First-principles data

| Compound | Space group | System | Theory | Result |
|---|---|---|---|---|
| AuAg5Zn6 | Cmmm | - | PBEsol | density of states within about 0.4 eV of the Fermi level 0.240 states/eV per atom |
| La3ScSn12 | P4/mmm | - | r2SCAN+SOC | density of states within about 0.4 eV of the Fermi level 0.528 states/eV per atom |
| CrRu3Al2 | Cmmm | - | PBEsol | density of states within about 0.4 eV of the Fermi level 0.623 states/eV per atom; spin polarisation near the Fermi level 36.30 %; largest spin moment on one atom 0.922 μB |
| Nb3Mo3AgAl | R3 | neutral Nb(Mo), 32-site supercell | HSE03 | density of states within about 0.4 eV of the Fermi level 0.904 states/eV per atom |